First-principles data

According to r2SCAN+rVV10, initially bare monoclinic ZrO2(-111), after adsorbing 10.5 HBr per nm² (1.33 nm² cell) (remark: a rebuilt layer, which a real surface needn't reach) has a number of back bonds broken in the simulation cell of 6. According to r2SCAN+rVV10, a rearranged form of fluorinated hexagonal La2O3(0001), with F, after replacing 3.3 O per nm² by 2 F each (1.20 nm² cell) (remark: a rebuilt layer, which a real surface needn't reach; the slab may be too thin) has a number of back bonds broken in the simulation cell of 12. At the r2SCAN+rVV10 level, pristine rutile GeO2(110) after substitution of 2 Cl for each of 1.9 O/nm² (1.07 nm² cell) (remark: sensitive to the slab's thickness) shows a number of back bonds broken in the simulation cell of 0. According to r2SCAN+rVV10, a rearranged form of amorphous SiO2 with OH, after adsorbing 1.4 HF per nm² (1.45 nm² cell) (remark: a rebuilt layer, which a real surface needn't reach; one patch of a glass that a learned potential made) has a number of back bonds broken in the simulation cell of 2.